Computed values

We ran PBEsol on Al3As2Sb (space group P3m1) and found that its length of lattice vector a is 4.131 Å, its length of lattice vector c is 10.14 Å, its crystallographic density Dx is 3.908 g/cc, its average nearest-neighbour interatomic distance is 2.493 Å and its closest atom–atom distance is 2.461 Å.